| compound | system | theory | remark | result |
|---|---|---|---|---|
| amorphous Si3N4 film surface with NH2 and NH site densities of 4.3 and 4.3 nm⁻², respectively | bis(ethylcyclopentadienyl)ruthenium adsorbed on a full inhibitor layer of HCOOH (bound by HCOOH + NH2* → CHO2* + NH3; 4.3 per nm²), slab cell with a surface area of 1.16 nm² | transition-state theory on HSE06-D3(BJ)//r2SCAN+rVV10 | not checked against measurements; one patch of a glass that a learned potential made; the slab has a lower form; with estimated vibrations | Arrhenius parameter E_a of molecular desorption at 250 °C 1.06 eV; base-10 logarithm of the rate constant for desorption of the intact molecule in s⁻¹ at 150 °C 5.6; base-10 logarithm of the rate constant for desorption of the intact molecule in s⁻¹ at 250 °C 8.1; base-10 logarithm of the rate constant for desorption of the intact molecule in s⁻¹ at 350 °C 9.7 |
| amorphous Al2O3 surface with an OH density of 7.2 nm⁻² | MoOCl4 adsorbed on a full inhibitor layer of butylphosphonic acid (bound by BuPO3H2 + OH* → PC4H10O3* + H2O; 5.4 per nm²), less one molecule per cell,, slab cell with a surface area of 1.11 nm² | transition-state theory on optB88-vdW//r2SCAN+rVV10 | not checked against measurements; one patch of a glass that a learned potential made; the reference layer relaxed to a lower form; the slab has a lower form; with estimated vibrations | Arrhenius parameter E_a of molecular desorption at 400 °C 0.96 eV; base-10 logarithm of the rate constant for desorption of the intact molecule in s⁻¹ at 250 °C 7.3; base-10 logarithm of the rate constant for desorption of the intact molecule in s⁻¹ at 400 °C 9.4; base-10 logarithm of the rate constant for desorption of the intact molecule in s⁻¹ at 550 °C 10.7 |